Within r²SCAN+rVV10, tetragonal (P42/nmc) ZrO2 with S on 3.12% of the anion sites (Zr32O62S2 supercell, zero stress) (remark: not checked against measurements; the tetragonal cell is distorted, and is tetragonal only on average) is found to have an average ion-clamped dielectric constant ε∞ of 5.24. Within RPBE//r²SCAN+rVV10, an inhibitor layer of acetic acid (bound by AcOH → C2H3O2* + ½ H2) on clean (0001) surface of cobalt (1.47 nm² of surface per supercell) (remark: r2SCAN+rVV10 missed its lab check on layers' densities and losses) is found to have a reaction energy per molecule for raising the grafting density from 0 to 0.7 nm⁻² of -0.07 eV, a reaction energy per molecule for raising the grafting density from 0.7 to 1.4 nm⁻² of -0.14 eV, a reaction energy per molecule for raising the grafting density from 1.4 to 2 nm⁻² of -0.17 eV, a reaction energy per molecule for raising the grafting density from 2 to 2.7 nm⁻² of -0.09 eV, a reaction energy per molecule for raising the grafting density from 2.7 to 4.1 nm⁻² of 0.04 eV and a reaction energy per molecule for raising the grafting density from 4.1 to 4.8 nm⁻² of -0.07 eV. Within PBE0-D3(BJ), the gas-phase reaction TaCl4(acac) → TaCl4 + acac (acac: acetylacetonato) (remark: not checked against measurements) is found to have a bond dissociation enthalpy at 298 K of 402.2 kJ/mol and a reaction entropy at 298 K and 1 bar of 222 J/(mol K). Within r²SCAN+rVV10, Ni(111) with adsorbed HF and no other surface species or termination layer (intact molecule, surface coverage 1.20 nm^-2) is found to have a closest bonding distance of adsorbate F to surface Ni of 2.38 Å and a largest F-H bond length change upon adsorption of 0.017 Å. a single W adatom on Cu(100) with Al in a quarter of its top layer was studied in r²SCAN+rVV10 (remark: not checked against measurements; the adatom is metastable, as it's lower once it enters or rearranges the surface; probably depends on the cell's size; functionals disagree on its spin; the added element's arrangement is assumed), where its exchange diffusion barrier with a surface atom equals 0.321 eV. a pair of neutral Cr and Ni atoms in vacuum (lowest-lying state found, measured from the free-atom dissociation limit) was studied in scalar-relativistic CCSD(T) (remark: not checked against measurements; less sure, as one determinant describes the pair poorly), where its energy relative to the separated atoms at R = 1.3 Å equals 13.36 eV, its energy relative to the separated atoms at R = 1.5 Å equals 4.198 eV, its energy relative to the separated atoms at R = 1.6 Å equals 2.040 eV and its energy relative to the separated atoms at R = 1.8 Å equals -0.020 eV. the decomposition of surface-bound RuO4 to surface-bound RuO3 and O on Ru(0001) with 5.9 coadsorbed NH per nm² (slab area 1.02 × 10⁻¹⁴ cm² per cell) was studied in harmonic transition-state theory on rev-vdW-DF2 (remark: this method missed its lab check on clean surfaces' barriers; may be too fast, as any rise to the separated fragments isn't counted), where its common logarithm of the reaction probability per surface collision from the gas phase at 300 °C, layer blocking not included equals 0.0. AbBcBbA BcCaCcB-stacked bilayer MoSi2N4 with parallel layer orientation (bottom-up stacking notation, uppercase anions) was studied in HSE06 on r²SCAN+rVV10 geometries (remark: not checked against measurements), where its VBM at Γ relative to the vacuum level above equals -5.738 eV, its layer-projected weight of the valence band maximum (VBM) on layer 1 from the bottom equals 91 %, its layer-projected weight of the valence band maximum (VBM) on layer 2 from the bottom equals 9 %, its E_CBM at K w.r.t. the vacuum above the top surface equals -3.491 eV, its CBM weight on layer 1 from the bottom equals 0.00 % and its CBM weight on layer 2 from the bottom equals 100 %.